Simulation summary

DFT-HSE06 predicts that substitutional vanadium on the silicon site in 4H-SiC (space group P63mc) (4H polytype, charge 0, spin 1/2, on the quasi-cubic site of Si, about Cs symmetry, nucleus: C with 3 Si at 1.87 to 1.88 Å and 1 V at 1.99 Å, 1.99 Å from the atom with the most spin) has an isotropic ¹³C hyperfine coupling a of -19.8 MHz, an axial ¹³C hyperfine coupling b (A∥ = a + 2b) of -0.90 MHz, a net spin on the atom (in its Voronoi cell) of -0.012 electrons, a net s spin on the atom (in its PAW sphere) of -0.003 electrons and a net p spin on the atom (in its PAW sphere) of -0.017 electrons.

r2SCAN on HSE06 geometries gives the oxygen-oxygen pair (OC–OC) in C (space group Fd-3m) (charge -1, spin 1/2, about Cs symmetry, nucleus: C with 3 C at 1.48 to 1.49 Å, with the most spin) (remark: in a test radical the isotropic part was over 25% off the all-electron value) an isotropic ¹³C hyperfine coupling a of 223 MHz and an axial ¹³C hyperfine coupling b (A∥ = a + 2b) of 74.4 MHz.